First-principles data

CH$_3$O adsorbed on the Rh(211) surface precovered with 2.8 × 10^14 CH$_2$CHCH$_2$/cm², 1.07 nm² cell | rev-vdW-DF2 | net Bader charge on the adsorbate: -0.46 e | work function change on adsorption: -0.06 eV | highest harmonic wavenumber of the adsorbate: 2954 cm-1